Q: What does r²SCAN give for an O vacancy with extra NH, near the a-Al₂O₃/a-InGaZnO₄ interface (d_int = 6.4 Å (in a-InGaZnO₄, from interface #1)) (remark: one site in one model; the passivant doesn't stay bonded at the defect; this method missed its lab check)?
A: The O-H bond length (charge state +4) is 0.977 Å, the harmonic O-H stretch wavenumber (charge state +4) is 3524 cm-1, the anharmonic O-H stretch wavenumber (charge state +4) is 3304 cm-1, the harmonic O-D stretch wavenumber (charge state +4) is 2566 cm-1 and the anharmonic O-D stretch wavenumber (charge state +4) is 2449 cm-1.

Task: estimate the r²SCAN result for missing O atom with H added, near the boundary of amorphous Al₂O₃ on amorphous InGa₃Zn₂O₈ (d_int = 1.1 Å (in a-InGa₃Zn₂O₈, from interface #1)) (remark: one site in one model; the passivant doesn't stay bonded at the defect; this method missed its lab check).
Answer: O-H bond length (charge state +3) 1.019 Å, harmonic O-H stretch wavenumber (charge state +3) 2667 cm-1, anharmonic O-H stretch wavenumber (charge state +3) 2145 cm-1, harmonic O-D stretch wavenumber (charge state +3) 1942 cm-1 and anharmonic O-D stretch wavenumber (charge state +3) 1667 cm-1